Compound	Space group	Case	Method	Remark	Result
initially bare GaN(10-10), after replacing 3.0 N per nm² by 3 F each	-	A = 0.99 nm² per surface cell	r2SCAN+rVV10	-	avg. Bader partial charge prior to modification, surface Ga binding 1 added F 1.64 e; mean atoms-in-molecules (AIM) Bader charge after the modification for surface Ga having 1 added F in its coordination shell 1.75 e; mean interatomic distance, prior to modification, along the Ga–N back bonds that stay intact, for surface Ga binding 1 added F 1.924 Å; avg. Ga-N back bond length, modified surface, intact bonds, surface Ga with 1 added F 1.921 Å
a-InGaZnO4 terminated by OH at an areal density of 6.9 nm⁻²	-	band of the skeletal bend at Al bonded to four O (the lower in wavenumber of 2 such; 4 modes per cell) at the reacting site after the step O-AlMe(OiPr)* + H2O → O-Al(OH)(OiPr)* + CH4 (earlier: AlMe2(OiPr) monomer binds at O-H and loses Me as CH4), A_cell = 1.2 nm²	r2SCAN+rVV10	such values missed their lab check in r2SCAN+rVV10; one small patch, and a learned potential made the glass; the product may have lower forms	harmonic vibrational frequency of the band's lowest mode 427 cm⁻¹; upper end of the band's harmonic frequency range 462 cm⁻¹; ν̃_harm (E ⊥ surface) 443 cm⁻¹; IR frequency in the harmonic approximation, with the E-field along the surface 448 cm⁻¹
vitreous Na2Si2O5	-	one triplet O2 molecule, at one cell's bottleneck, in a ring of 3 Na, 3 Si and 6 O atoms, centred 1.8 Å from the nearest atom of the undisturbed glass, closest contact O to Na 2.35 Å	PBE0-D3(BJ) on r2SCAN+rVV10 geometries	not checked against measurements; a learned potential made the glass; bonds of the glass change; the search can miss sites where the gas takes an electron or reacts; one of the path's saddles is unconfirmed, so the barrier may be too low	percolation barrier for permeation through the glass, measured from the free gas 0.99 eV; bottleneck energy of the easiest diffusion path through the glass, relative to the most stable site 0.87 eV
Be/Ge co-substituted AlN in the layered hexagonal phase, kept flat, with cation-site fractions of 4.17% and 4.17%, respectively	-	fully relaxed, single Al44Be2Ge2N48 SQS	r2SCAN	not checked against measurements	E − Ewz 255.9 meV per formula unit
fluorinated β-Ga2O3(010), with 11.6 F per nm²	-	ligand transfer F* + SiCl(CH3)3 → Cl* + SiF(CH3)3, which hands Cl to a top Ga atom (originally bonded to 3 F and 2 O), 1.37 nm² cell	RPBE//r2SCAN+rVV10	not checked against measurements; the surface is metastable, as it has a lower form	relative energy of the most stable bound configuration found, referenced to the separated reactants -0.59 eV; reaction energy from the most strongly bound state found to the separated products 0.03 eV
amorphous oxide of In and Ga in the atomic ratio 1:5	-	O atom (bonded to 3 Ga; 1.66 Å from the defect) at an O vacancy with two H 4.0 and 5.8 Å away (charge +2; as one H on metal and a hydroxyl; the missing O was bonded to 3 Ga; the metals nearest to the vacant site are Ga at 2.1 Å, Ga at 2.2 Å, Ga at 2.6 Å, Ga at 2.8 Å and Ga at 3.0 Å)	r2SCAN	such values missed their lab check; a learned potential made the glass; includes a lasting rearrangement of the glass	C_Q(¹⁷O) -3.65 MHz; EFG tensor asymmetry 0.79
monoclinic HfO2	P21/c	Lu on Hf's site next to interstitial Cu, in its lowest form at each charge	DD-r2SCAN	not checked against measurements	lowest principal elastic dipole moment at charge 0 (positive sign: defect expands the lattice) 10.4 eV; intermediate eigenvalue of the elastic dipole tensor in charge state 0 (positive for lattice expansion) 15.0 eV; largest principal value of the elastic dipole tensor in charge state 0 (positive for lattice expansion) 18.5 eV
amorphous In-Ga-Zn oxide (In:Ga:Zn = 1:4:1)	-	O atom (neighbours Ga at 1.86 Å (which has 4 O), Ga at 1.90 Å (4 O), Ga at 2.03 Å (5 O); 2.52 Å from the defect) at an O vacancy (charge +2; the missing O was bonded to 1 In and 2 Ga; nearest metals Ga at 2.6 Å, In at 2.6 Å, Ga at 2.8 Å, Ga at 3.0 Å and Ga at 3.2 Å), 1 eV broadening, energy scale calibrated to ZnO's measured peak	LAK with a full core hole on r2SCAN geometries	such values missed their lab check; a learned potential made the glass	onset energy of the oxygen K-edge NEXAFS spectrum at the 0.25 Mb level 532.64 eV; O K-edge XAS centroid (528–548 eV) 538.52 eV; energy position of peak 1 of 2 in the O K-edge X-ray absorption near-edge structure 535.0 eV; photon energy of O K-edge absorption peak 2 of 2 537.9 eV
TaP	I41md, no. 109	unsupported 1.14-nm-thick nanosheet with (001) faces, made, 8 atomic layers thick, inequivalent surfaces, Ta-terminated top covered by an ordered oxygen overlayer at 9 atoms nm⁻², T = 300 K, current ∥ the less conductive in-plane ⟨100⟩ axis	r2SCAN	not checked against measurements; for the clean film: magnetic here, unlike the bulk, perhaps spuriously; for the clean film: functionals differ widely on its moments	fraction of the adsorbate-free film's ballistic conductance along the same lattice direction 1.08
gaseous ZnMe(OH)	-	name: hydroxo(methyl)zinc	G0W0@ωB97X-D3(BJ)//ωB97X-D3(BJ)	-	binding energy of occupied level 1, counted from the highest, with levels of like energy grouped 10.7 eV
intermediate of the gas-phase protolysis TaI5 + (CH3)2NNH2 → Ta(CH3N(CH3)NH)I4 + HI	-	multiplicity = 1, with the newly formed Ta-N bond, the pre-existing H-N bond and no other reacting bond	ωB97X-D3(BJ)	-	d(H–I) for the bond formed by the reaction 2.12 Å; bond order (Mayer) of the H–I bond formed on going from reactants to products 0.55
a free-standing (100) film of 6 cation layers cut from antipolar orthorhombic (Pbca) ZrO2	-	indexed on a 10.1 × 5.3 × 5.1 Å cell, with 1 × (O replaced by 2 Cl) on each face per 27 Å² cell	LDA on r2SCAN+rVV10 geometries	not checked against measurements; the bare film is only metastable	surface reaction energy for HCl on the bare film, per O swapped for 2 Cl with H2O eliminated (negative if downhill) -1.761 eV
gaseous CrO2Et2	-	name: diethyldioxochromium	ωB97M-V//ωB97X-D3(BJ)	-	C 2p AO contribution to the ionized MO (vertical ionization) 51 %; Cr 3d AO contribution to the ionized MO (vertical ionization) 18 %; O 2p AO contribution to the ionized MO (vertical ionization) 15 %; H 1s AO contribution to the ionized MO (vertical ionization) 12 %; RMS radius of the vertically ionized orbital 1.7 Å
IrSi	Pnma, no. 62	interstitial Na (Na_i) diffusion, b is the shortest and c the longest lattice vector	r2SCAN	-	net Bader charge of the Na atom in the transition state 0.71 e; μ(Na) at the transition state 0 μ_B; saddle-point relaxation volume 18.3 Å3; closest Na-Si contact in the saddle-point configuration 2.37 Å; closest Na-Ir contact in the saddle-point configuration 2.44 Å
aqueous [Sb(C2H3O2)2(OH)(H2O)]	-	seesaw, singlet, ligand bound by 2 carboxyl O; ligand, in any protonation state: acetate	B3LYP-D4/C-PCM with no outer waters	-	largest harmonic vibrational wave number ν̃ 3792 cm⁻¹
NbN	P-6m2, no. 187	one C atom captured by the Nb monovacancy, C with 1 N neighbours, host N displaced off lattice sites, vacancy formation included, C from CH4 releasing H2, removed Nb referenced to the pure element	r2SCAN+rVV10 on rescaled r2SCAN geometries	not checked against measurements	dissolution energy neglecting zero-point vibrations 8.10 eV; heat of solution with the ZPE correction calculated in r2SCAN 7.57 eV